First-principles data

Compound	Symmetry	Functional	Frequency of the lowest Γ-point optical mode (negative values denote imaginary frequencies) [cm^-1]
MgAuZn₂Ge (magnesium gold zinc germanide)	I4mm, no. 107	r²SCAN	70.66
Ag-Pd-Sn compound AgPd₂Sn₄	R3̄m, no. 166	PET-OMat-S (machine-learned potential)	41.39